First-principles data

When an In atom (bonded to 4 O; 3.51 Å from the defect) at an O vacancy (charge 0; the missing O was bonded to 4 In; nearest metals In at 1.7 Å, In at 1.9 Å, In at 2.4 Å, In at 2.7 Å and In at 3.5 Å) in a-InGaZnO (In:Ga:Zn = 4:1:1) is calculated with LAK on r²SCAN geometries (remark: such values missed their lab check, which had only other elements; a learned potential made the glass), the ¹¹⁵In quadrupole coupling C_Q (eQV_zz/h) is -160 MHz.

When an In atom (bonded to 6 O; 3.69 Å from the defect) at interstitial H (charge -1; as H on metal; nearest metals Zn at 1.7 Å, Zn at 1.9 Å, In at 2.2 Å, Ga at 2.7 Å and Ga at 3.1 Å) in a-InGaZnO4 obtained at a quenching rate of 3 K ps⁻¹ is calculated with HSE06 on r²SCAN geometries (remark: such values missed their lab check, which had only other elements; a learned potential made the glass; usually not the lowest form at this charge; includes a lasting rearrangement of the glass), the ¹¹⁵In quadrupole coupling C_Q (eQV_zz/h) is -156 MHz.

We ran r²SCAN on an In atom (bonded to 4 O; 3.72 Å from the defect) at interstitial H (charge -1; as H on metal; nearest metals In at 1.9 Å, In at 2.0 Å, In at 3.2 Å, In at 3.4 Å and In at 3.5 Å) in amorphous indium gallium oxide with an atomic In:Ga ratio of 3:1 (remark: such values missed their lab check, which had only other elements; a learned potential made the glass; usually not the lowest form at this charge) and found that its ¹¹⁵In quadrupole coupling C_Q (eQV_zz/h) is -347 MHz and its quadrupole asymmetry parameter η is 0.06.

When an In atom (bonded to 5 O; to 6 O without the defect; 2.73 Å from the defect) at an O vacancy holding one H (charge -1; as H on metal; the missing O was bonded to 3 In and 1 Zn; nearest metals Zn at 1.8 Å, In at 2.2 Å, In at 2.7 Å, In at 2.8 Å and In at 3.4 Å) in a-InGaZnO (In:Ga:Zn = 2:1:1) is calculated with LAK on r²SCAN geometries (remark: such values missed their lab check, which had only other elements; a learned potential made the glass; it may ionize in a larger cell; metals trap two of the electrons, and in HSE06 such forms are almost never as stable as charge +1), the ¹¹⁵In quadrupole coupling C_Q (eQV_zz/h) is -143 MHz.